Computed values

Task: estimate the r2SCAN meta-GGA result for Sr₂PO₄I in P2₁/c.
Answer: modulus of elasticity in shear 18 GPa and elastic modulus 46 GPa

Task: estimate the G₀W₀@r²SCAN result for K₂Se₃ in Cmc2₁ (start: r²SCAN).
Answer: min. Eg^dir (G0W0, r2SCAN start) 2.08 eV and energy of the minimum direct gap above Eg in r²SCAN-based G₀W₀ 0.08 eV

Q: What does r2SCAN meta-GGA give for a dilute Co impurity in Hf₆N₅ in C2/m?
A: The solution energy of Co is 1.73 eV, the Co solution enthalpy at saturation is 2.21 eV and the V(cell with one Co solute) − V(pristine cell) is 11.2 Å3.

Q: What does r2SCAN meta-GGA give for the (101) surface of ScRh2Sn2 in Pmmn?
A: The workfunction is 4.45 eV.

Task: estimate the rev-vdW-DF2 result for a (1 1 1̄)-oriented ScTeSe₄ surface in C2/m.
Answer: surface energy σ 0.37 J m⁻²

Q: What does HSE06 hybrid DFT give for SmRb₃P₂S₈ in P2₁ (remark: 4f levels left out)?
A: The calculated lowest direct bandgap is 3.15 eV and the calculated energy gap including spin-orbit interaction is 3.14 eV.

Q: What does r2SCAN meta-GGA give for SnPdSe in P2₁3?
A: The magnetic moment per atom is 0.00 μB per atom.

Q: What does HSE06 hybrid DFT give for La₂C₂Se in C2/c?
A: The magnetic moment per atom is 0.00 μB per atom.

Task: estimate the r2SCAN meta-GGA result for a (112̄1)-oriented Zn₃Ni₂Gd surface in P6/mmm.
Answer: workfunction 3.84 eV

Task: estimate the DFT (PBEsol) result for Al₁₆Sr₇GeSi₁₆O₆₄ in P1.
Answer: magnetic moment per atom 0.00 μB per atom

Q: What does r2SCAN meta-GGA give for a (1 1 0)-oriented ScCsO₂ surface in Fd3̄m (remark: perhaps lowered by a distortion)?
A: The surface energy σ is 0.77 J m⁻².

Q: What does r²SCAN+rVV10 give for SrPo in Fm3̄m?
A: The crystallographic density Dx is 6.23 g/cc, the decomposition energy (negative if stable) is -368 meV per atom and the crystal binding energy relative to isolated atoms is 3.96 eV per atom.
Experiment gives it a density of 6.3 g/cm³ (halite type).

Task: estimate the HSE06+D3 result for In₄Sb₂Se₉ in P2₁/m.
Answer: volume 25.6 A^3/atom

Q: What does r2SCAN meta-GGA give for In₃CuP₂S₂ in P4̄m2?
A: The crystallographic density Dx is 4.73 g/cc, the decomposition energy (negative if stable) is 15 meV per atom and the crystal binding energy relative to isolated atoms is 3.47 eV per atom.

Task: estimate the r2SCAN meta-GGA result for a (2 1 0)-oriented B2 MgLa surface in Pm3̄m.
Answer: surface energy σ 0.93 J m⁻²

Task: estimate the r²SCAN+rVV10 result for KGeP in P6₃mc.
Answer: volume 24.8 A^3/atom